DFT results

harmonic transition-state theory on r2SCAN+rVV10//rev-vdW-DF2 gives the elementary step Al(C2H5)2Cl* + * → Al(C2H5)Cl* + C2H5* on Al-terminated Al3Ta(110) (remark: the same calculation in rev-vdW-DF2 missed its lab check on barriers; no saddle was found on the path) a log10 of the forward rate coefficient in s⁻¹ at 200 °C of 10.5, a log10 of the forward rate coefficient in s⁻¹ at 300 °C of 11.2, a log10 of the forward rate coefficient in s⁻¹ at 400 °C of 11.7, a log10(k_rev/s⁻¹) at 300 °C, per site at unit coverages of 13.1 and a log10 of the reactive sticking probability at 300 °C of 0.0. r2SCAN predicts that a suspended (001)-oriented film, 1.14 nm in thickness, of TaP (No. 109) (8 atomic layers, unlike faces with the top one Ta-terminated, 300 K, current along the more conductive in-plane <100> axis, by projection on atomic spheres) (remark: magnetic here, unlike the bulk, perhaps spuriously; functionals differ widely on its moments) has a ballistic conductance projected onto layer 7 from the top (Ta), normalised to the total of 15.8 % and a ballistic conductance projected onto layer 8 from the top (P), normalised to the total of 9.4 %. PBEsol ΔSCF on r2SCAN+rVV10 geometries gives a surface O atom (bonded to Si, and to Si of the adsorbate; 0.4 Å below the adsorbate-free surface's top heavy atom; one of 2 alike) beside the adsorbed product of the step O-H* + O-SiPh(OMe)2* → (O)2SiPh(OMe)* + MeOH (earlier: SiPh(OMe)3 binds at O-H and loses OMe as MeOH) on am-SiO2 with a surface OH concentration of 4.1 per nm² (coverage 0.69 per nm²) (remark: its lab check passed, but had no case like this; one small patch, and a learned potential made the glass; the surface is metastable, as it has a lower form; the product may have lower forms) an O 1s core-level binding energy (CLBE, from the surface's pre-adsorption vacuum level, aligned to one measured peak) of 538.11 eV and a binding energy offset of the oxygen 1s photoemission peak from the substrate's own peak of -0.05 eV. rev-vdW-DF2 predicts that atomic N on the Ir(100) surface (1.7 N atoms/nm², most stable site) (remark: the real surface reconstructs, unlike this one) has a height of the nitrogen atom over the uppermost atoms of the pristine surface of 0.93 Å, a minimum N–Ir interatomic distance of 2.10 Å and a Bader charge on N of -0.77 e. r2SCAN+rVV10 on rev-vdW-DF2 geometries predicts that an ordered monolayer of the phosphonic acid C12H11O3P (R-PO(OH)2 → RPO3H* + H*, R = biphenyl-4-yl, H* on a surface anion) on clean anatase TiO2(101) surface (3.45 molecules per nm², 2 per cell) (remark: not checked against measurements) has an average reaction energy per adsorbate (uncoated surface and gas as reference, negative = favourable) of -3.03 eV. HISS predicts that an O vacancy with added F near the interface of Al2O3 on Si(001) (0.2 Å into the amorphous Al2O3 from interface 1, the upper (001) face of Si against Al2O3) (remark: one site in one model; a metastable level in HSE06; the same calculation in HSE06 missed its lab check) has a trap energy ET − EV for the +1/0 transition, referenced to the Si valence band of 1.22 eV and a trap energy ET − EV for the 0/-1 transition, referenced to the Si valence band of 0.72 eV. LDA predicts that perovskite-type SrTiO3 with 1 Mg on the Ti sublattice and 1 vacancy on the O sublattice per 8 formula units (lowest arrangement found, stress-free, space group Pm, pseudocubic axes a ≤ b ≤ c, single domain at 0 K and fixed strain) (remark: the same calculation in r2SCAN+rVV10 missed its lab check; the cell is polar, so this may be a frozen ferroelectric's response; omits the quantum motion that keeps real SrTiO3 non-polar) has a secant permittivity along c between ±1 MV/cm of 113, a Pc(Ec = 1 MV/cm) − Pc(0) for a field along c of 9.93 μC/cm2 and a stored energy density at 1 MV/cm along the c axis of 4.29 J/cm³. transition-state theory on rev-vdW-DF2//r2SCAN+rVV10 gives the reaction SiH2Cl2(g) → SiH2Cl* + Cl* (dissociative adsorption) at the two atoms of one dimer (bare Si and bare Si) on otherwise H-covered Si(001)-2×1, with one P atom just under the site (2.36 nm² cell) (remark: r2SCAN+rVV10 missed its lab check on barriers; a lower path may exist) a log rate (base 10, s⁻¹ per free site) with the gas at 1 Torr as the initial state, at 400 °C of 1.4, a log rate (base 10, s⁻¹ per free site) with the gas at 1 Torr as the initial state, at 600 °C of 1.5, a log rate (base 10, s⁻¹ per free site) with the gas at 1 Torr as the initial state, at 800 °C of 1.5, a log rate (base 10, s⁻¹ per free site) with the gas at 1 Torr as the initial state, at 1000 °C of 1.6, a log10 of the rate constant in s⁻¹ from the adsorbed state at 400 °C of 10.1 and a log10 of the rate constant in s⁻¹ from the adsorbed state at 600 °C of 10.4.